At the r2SCAN on HSE06 geometries level, Ag on Zn's site next to Li on Zn's site in wurtzite ZnO (space group P63mc) (charge 0, spin 1, about Cs symmetry, nucleus: O with 3 Zn at 1.95 to 1.99 Å and 1 Ag at 2.12 Å, 2.12 Å from the atom with the most spin, mean of 2 alike) shows a ¹⁷O quadrupole coupling constant of -1.51 MHz and an integrated spin magnetization in the atom's Voronoi volume of 0.157 electrons. According to HSE06 hybrid DFT, a defect pair of a F-for-O substitution and a C-for-O substitution in monoclinic zirconium(IV) oxide (space group P21/c, no. 14) (charge 0, spin 1/2, on the O site with 4 Zr at a mean 2.21 Å and the O site with 3 Zr at a mean 2.09 Å, about C1 symmetry, nucleus: Zr with 6 O at 2.08 to 2.26 Å and 1 C at 2.27 Å, 2.27 Å from the atom with the most spin) (remark: this charge is never the stable one) has a quadrupole interaction constant eQV_zz/h for zirconium-91 of -22.9 MHz, a nuclear quadrupole coupling asymmetry η of 0.56, an integrated spin magnetization in the atom's Voronoi volume of 0.033 electrons, a s-projected spin magnetization within the atom's PAW sphere of 0.007 electrons, a l = 1 component of the spin population in the atom's PAW sphere of 0.004 electrons and a d-projected spin magnetization within the atom's PAW sphere of 0.016 electrons. At the transition-state theory on r2SCAN+rVV10 level, the reaction B-O + HBr → B-Br + H-O of one molecule with one B-O bond in B- and P-doped silica glass with B:P:Si = 3:2:14 (simulated as Si28B6P4O75) (one typical scissile bond of 1.38 Å, first coordination shell of the attacked B: 3 O, of the leaving O: 1 B and 1 P subtending 142°) (remark: not checked against measurements; the glass is a bond-switching model; a higher saddle may lie on the way; no tunnelling or back reaction) shows a log₁₀ A (pre-exponential factor A in s⁻¹, with zero-point correction, 900 °C) of 11.8. At the r2SCAN on HSE06 geometries level, N on O's site next to a vacancy of O in theta-Al2O3 (space group C2/m) (charge 0, spin 1/2, on the O site with 3 Al at a mean 1.83 Å and the O site with 4 Al at a mean 1.93 Å, about Cs symmetry, nucleus: Al with 4 O at 1.87 to 1.95 Å and 1 N at 1.89 Å, 3.43 Å from the atom with the most spin, mean of 2 alike) (remark: this charge is never the stable one; the isotropic part lacks core polarization) shows a ²⁷Al isotropic hyperfine coupling constant of 7.13 MHz and a ²⁷Al anisotropic hyperfine constant b (A∥ = a + 2b) of 3.72 MHz. At the PBEsol on HSE06 geometries level, a defect pair of a Hf-for-Al substitution and a Ge-for-Al substitution in AlN (aluminium nitride) (charge -1, spin 1/2, about Cs symmetry, nucleus: Hf with 4 N at 2.00 to 2.23 Å and 1 Ge at 2.59 Å, part of the defect and with the most spin) (remark: hardly checked against measurements for such a metal; the orbital term is left out, and may be large; the isotropic part lacks core polarization) shows an isotropic hyperfine coupling constant of ¹⁷⁷Hf of -10.7 MHz and a ¹⁷⁷Hf anisotropic hyperfine parameter b (A∥ = a + 2b) of -8.48 MHz. At the r2SCAN+rVV10 level, a metal-ferroelectric-metal stack of (111)-oriented Pca2_1 Hf0.5Zr0.5O2 and Ir(111) electrodes at zero bias (6 cation planes thick, ordered alloy, fcc Ir strained to fit the film, abrupt single-domain model, polarization counted from cubic fluorite, polarized from bottom to top, with one O vacancy just above cation plane 4 from the bottom (by its place in the cubic fluorite), on a site that is threefold in the bulk, one per 45 Å², neutral cell) (remark: not checked against measurements; the defect may be spread over several sites) shows a nearest Zr-to-vacancy distance (relaxed) of 2.11 Å, a nearest O-to-vacancy distance (relaxed) of 1.65 Å and a nearest Hf-to-vacancy distance (relaxed) of 2.30 Å. According to rev-vdW-DF2, the reaction Mo((CH3)3CN)2Cl2* → Mo((CH3)3CN)2Cl* + Cl* on Mo(110) precovered with 5.7 CH3 per nm² (1.75 nm² surface supercell) (remark: the saddle has no imaginary mode on a rigid slab) has a Mo-Cl separation at the saddle point for the dissociating bond of 3.38 Å, a net adsorbate charge at the transition state from Bader analysis of -1.81 e and a ZPE correction to the forward barrier of -0.01 eV. At the harmonic transition-state theory on optB88-vdW//rev-vdW-DF2 level, the elementary step CoH(PF3)4* → Co(PF3)4* + H* over Co/Si-terminated CoSi(100) with 20.5 Co adatoms per nm² (1.56 nm² surface supercell) (remark: the same calculation in rev-vdW-DF2 missed its lab check on clean surfaces' barriers; it may split as it lands; may be too fast, as any rise to the separated fragments isn't counted) shows a log10(kf/s⁻¹) at 200 °C of 10.4, a log10(kf/s⁻¹) at 300 °C of 10.8 and a log10(kf/s⁻¹) at 400 °C of 11.1. At the r2SCAN+rVV10 level, the etch step (*CH2)Si(CH3)3 + H2O(g) → *CH3 + Si(CH3)3(OH)(g) (H2O breaking the last Si-C back bond) on OH-terminated SiO2(101) (α-cristobalite, single silanols, 4.9 OH nm⁻²) (1.63 nm² supercell) shows an interatomic distance between the newly bonded C and H atoms in the product of 1.09 Å. According to harmonic transition-state theory on RPBE//rev-vdW-DF2, cleavage of CH2N* into HCN* + H* on a D0₂₃ ZrAl3(110) slab terminated by Al has a log10(kf/s⁻¹) at 200 °C of -0.4, a log10(kf/s⁻¹) at 300 °C of 1.9, a log10(kf/s⁻¹) at 400 °C of 3.6 and a log10(k_rev/s⁻¹) at 300 °C, per site at unit coverages of 6.6. According to HSE06 on r2SCAN geometries, bulk GaP (F-43m) in which 3.12% of the gallium sites are occupied by zinc (impurity density 7.7×10²⁰ cm⁻³) (periodic neutral impurities, r2SCAN lattice of the undoped host, spin-orbit coupling neglected) (remark: not checked against measurements) has a L-valley energy relative to the conduction band minimum in the undoped host of 0.240 eV, a L-valley energy relative to the conduction band edge (doped minus undoped) of -0.008 eV, an energy of the Γ valley above the CBM (undoped) of 0.508 eV and a dopant-induced change in the offset of the zone-center conduction valley from the band edge of 0.002 eV. According to r2SCAN meta-GGA, the Cu_Co + C_i defect complex in cubic Co (cobalt metal) (space group Fm-3m, no. 225) (108-site supercell, pair separation 3.04 Å, 3 common host neighbors, C coordinated by 6 Co) has an atomic magnetic moment of copper of 0.03 Bohr magnetons and an atomic magnetic moment of carbon of 0.15 Bohr magnetons. According to TASK on r2SCAN geometries, cubic SrTiO3:Cl (Pm-3m) with Cl_O on 1.23% of O sites, 6.2×10²⁰ cm⁻³ (periodic neutral impurities, r2SCAN lattice of the undoped host, spin-orbit coupling neglected) (remark: the same calculation in HSE06 missed its lab check; forms that distort the whole host were lower) has a height of the Fermi level above the valence band top of 2.884 eV, an electron conductivity effective mass of 0.746 mₑ and an unscreened Drude plasma energy of 1.07 eV. At the PBEsol on HSE06 geometries level, a defect pair of a vacancy on the N sublattice and an In-for-Ga substitution in GaN (gallium mononitride) (charge 0, spin 1/2, about Cs symmetry, nucleus: Ga with 4 N at 1.93 to 1.95 Å, 3.14 Å from the atom with the most spin) shows a ⁶⁹Ga nuclear quadrupole coupling eQV_zz/h of 3.01 MHz and an integrated spin magnetization in the atom's Voronoi volume of 0.013 electrons. According to PBEsol on rescaled r2SCAN geometries, a freestanding nanowire (growth direction [100], diameter 0.83 nm) of cubic AlOs (space group Pm-3m, no. 221) (wire stoichiometry Al6Os6, 12 atoms in the 1D unit cell, temperature 300 K, axial current flow) (remark: not checked against measurements; functionals differ widely on its moments; its moments gain little, and may vanish with more k-points) has a ballistic conductance Gb of 8.73 G₀, a Sharvin conductance per unit area of 1.26 ×10¹⁵ S/m², a ratio of ballistic conductance per cross-sectional area to that of the bulk of 0.993 and a conductivity normalised by its bulk value at the same constant τ of 0.580. At the rev-vdW-DF2 level, the band of the antisymmetric C-H stretch of CH3 bonded to Al (2 modes per cell) at the reacting site before the step O-AlMe(OiPr)* + H2O → O-Al(OH)(OiPr)* + CH4 (earlier: AlMe2(OiPr) monomer binds at O-H and loses Me as CH4) on amorphous InGaZnO4 with 6.9 OH/nm² (1.2 nm² supercell) (remark: such values missed their lab check in r2SCAN+rVV10; one small patch, and a learned potential made the glass) shows an intensity-weighted average harmonic wavenumber of 3000 cm-1. According to r2SCAN meta-GGA, an In atom (bonded to 6 O; to 5 O without the defect; 3.22 Å from the defect) at interstitial H (charge -1; as H on metal; nearest metals Ga at 1.5 Å, Ga at 2.7 Å, Ga at 2.9 Å, In at 3.2 Å and Ga at 3.3 Å) in amorphous In-Ga oxide (In:Ga = 1:5) (remark: such values missed their lab check, which had only other elements; a learned potential made the glass; usually not the lowest form at this charge; includes a lasting rearrangement of the glass) has a QCC C_Q for In-115 of -299 MHz and an asymmetry parameter of the nuclear quadrupole interaction of 0.71. According to LAK ΔSCF on r2SCAN geometries, an O atom (neighbours Ga at 1.91 Å (which has 4 O), Ga at 1.95 Å (4 O), Ga at 2.05 Å (5 O), Ga at 2.23 Å (5 O); 2.84 Å from the defect) at an O vacancy with one H 2.1 Å away (charge -1; as H on metal; the missing O was bonded to 3 Ga; the metals nearest to the vacant site are Ga at 1.7 Å, In at 1.7 Å, Ga at 2.7 Å, Ga at 3.3 Å and Ga at 3.4 Å) in indium gallium oxide (amorphous, 1 In per 1 Ga) (remark: not checked against measurements; a learned potential made the glass; metals trap two of the electrons, and in HSE06 such forms are almost never as stable as charge +1; includes a lasting rearrangement of the glass; without the cell's charged background, about 0.2 eV higher per unit of positive charge) has a ΔEB(O 1s) with respect to the pristine-film O average of 1.27 eV. According to r2SCAN+rVV10, a slab model of the monoclinic HfO2 (001) surface (P21/c, free-standing, 6 cation layers) (2×1 in-plane supercell, bare slab, 1 Nb replacing Hf plus 1 N replacing O in a 53 Å² cell, dopants in the film's middle layers) (remark: not checked against measurements) has a mean Nb ECoN of 5.7, a mean Nb bond distance of 2.034 Å, a mean net atomic charge of Nb from Bader analysis of 2.74 e, a mean cation-only coordination number of N of 4, a mean N bond distance of 2.170 Å and a mean net atomic charge of N from Bader analysis of -1.58 e. At the rev-vdW-DF2 level, SiCl2 on (110)-oriented tetragonal MoSi2 with a mixed Mo/Si terminating layer shows a shortest interfacial Cl–Mo bond, adsorbate Cl to surface Mo of 2.65 Å, a d_min(Si_ads-Si_surf) of 2.28 Å, a shortest interfacial Si–Mo bond, adsorbate Si to surface Mo of 2.93 Å and a maximum Cl-Si bond length within the adsorbate of 2.22 Å. According to r2SCAN + T-matrix, an Y-for-B substitution in cubic boron monoarsenide (space group F-43m, no. 216) (charge state +2, Y relaxed off-center) (remark: not checked against measurements; rough, as its electronic state depends on the k-points; sensitive to a small gap between the defect's levels) has a frequency of the lowest phonon-scattering resonance, sharp or broad, determined from scattering phase shifts of 2.0 THz. At the r2SCAN on r2SCAN+rVV10 geometries level, a surface Ti atom (bonded to 9 Ti, and to O and C of the adsorbate; level with the adsorbate-free surface's top heavy atom; one of 3 alike) beside reacted acetic acid (split into C2H3O (on Ti) and OH (on Ti)) on clean Ti(0001) (adsorbed at an areal density of 0.84/nm²) (remark: other products may be lower) shows a Bader atomic charge q(Ti) in the electronic ground state of 0.48 e, a Bader charge of Ti with the core hole (hole charge included) of -0.30 e and an initial-state Ti 2p3/2 CLS range over like atoms (max − min) of 0.29 eV. At the r2SCAN with HSE06 band edges level, a Li interstitial in cubic ordered In0.25Al0.75As (space group P-43m, no. 215) (atomically ordered alloy) (remark: a lower state may be missing) shows a highest stable charge q of 1 e and a q_min (lowest stable charge state) of 0.00 e. According to r2SCAN+rVV10//rev-vdW-DF2, Ir(acac)(CO)2* → Ir(acac)(CO)* + CO* (acac = acetylacetonate) on Ir(111) with a preadsorbed NH layer of 3.7 per nm² (1.61 nm² cell, acac: acetylacetonate) (remark: the same calculation in rev-vdW-DF2 missed its lab check on clean surfaces' barriers; the layer has a lower arrangement that the search missed; the search may have missed a lower arrangement of the layer) has a reaction barrier measured from the adsorbed reactant of 0.75 eV, a TS energy vs. gas-phase reactant of -2.43 eV and a ΔETS relative to the clean surface (gas-phase reference for both) of 0.78 eV. At the r2SCAN with HSE06 band edges level, a Ru-for-Zn substitution in cubic ordered Mg0.125Zn0.875Se (space group F-43m, no. 216) (at the 4b lattice site of an ordered alloy, with 4 selenium neighbours averaging 2.47 Å from the site, grown to favour this defect most, with ruthenium at a chemical potential of 0 eV and zinc at -0.92 eV, taking the pure elements as zero) (remark: not checked against measurements) shows a formation energy at the VBM for charge state +2 of 0.72 eV, a formation energy at the VBM for charge state +1 of 1.32 eV, a formation energy at the VBM for charge state 0 of 2.39 eV, a formation energy at the VBM for charge state -1 of 4.25 eV and a defect formation energy E^f for a mid-gap Fermi level of 2.39 eV. According to a mean-field microkinetic model on optB88-vdW//rev-vdW-DF2 (worse than guessing on published processes), thermal ALD of Cu on Cu(111) from [CuCl]3, then H2O (doses: 10 Pa for 2 s then 100 Pa for 10 s, with 5 s purges) (remark: this model missed its lab check; growth may be false or begin too cold, as the functionals may put it too far downhill; saturation is unsure, as dense layers rebuild the surface; no growth of Cu) has a net growth per cycle (GPC) of Cu at 100 °C of 0.00 atoms/nm² and a net growth per cycle (GPC) of Cu at 200 °C of 0.00 atoms/nm². According to r2SCAN meta-GGA, cubic PtAl2 (platinum dialuminide) (space group Fm-3m, no. 225) (cubic fluorite phase, [210] tensile loading, zero lateral and shear stresses) (remark: not checked against measurements; approximate; only a few wavevectors were tested) has a σ_true at first loss of stability (elastic instability) of 9.46 GPa and an engineering strain at which the crystal first becomes unstable in tension of 8.3 %. According to HSE06 hybrid DFT, V_O near the Al2O3/In0.5Ga0.5As(110) interface (0.8 Å into the amorphous Al2O3 from interface 2, the lower (110) face of In0.5Ga0.5As against Al2O3, at a site bonded to 2 Al + 1 Ga) (remark: one site in one model; one charge is only metastable; includes a wider rearrangement of the stack; this method missed its lab check) has a defect transition level (0/-1) above EV of In0.5Ga0.5As of 0.67 eV, an Ec − E(0/-1), In0.5Ga0.5As of -0.15 eV, a trap energy ET − EV for the 0/-1 transition, with respect to the a-Al2O3 valence band of 3.98 eV and a (0/-1) charge transition level below the CBM of amorphous Al2O3 of 1.46 eV. According to r2SCAN meta-GGA, a C-for-S substitution in 2H-moly disulfide (space group P63/mmc, no. 194) (2H polytype, at the measured lattice, charge -1, C3v symmetry, local vibrational mode: the highest of 2, 2-fold degenerate) has a Δω_harm (¹²C→¹³C at defect C) of -21.0 cm-1. At the RPBE//rev-vdW-DF2 level, Co(acac)3 adsorbed on Si-terminated CoSi2(111) precovered with 16.1 Si per nm² (1.49 nm² cell, acac: acetylacetonate) (remark: the same calculation in rev-vdW-DF2 missed its lab check on clean surfaces) shows an adsorption energy E_ads (negative = bound) of 1.20 eV. At the r2SCAN meta-GGA level, Ga on Hf's site near the interface of amorphous HfO2 on amorphous InGaZn4O7 (6.0 Å into the amorphous HfO2 from interface 2, at a site bonded to 6 O) (remark: one site in one model; involves a charge at which the stack's own anions bond to each other; a charge may be bound only by the small cell; the same calculation in HSE06 missed its lab check) shows an effective U for charge state +1 of 1.90 eV and an effective U for charge state 0 of -0.58 eV. According to r2SCAN meta-GGA, a defect pair of C on the Si site and a B-for-Si substitution in 3C-carborundum (3C polytype, charge +1, Cs symmetry, local vibrational mode: the 4th highest of 6, mostly of atoms other than the defect's C and B, in a phonon gap) (remark: its lab check passed, but had no case like this; the structure may be metastable in r2SCAN) has a harm. freq. of 696 cm-1.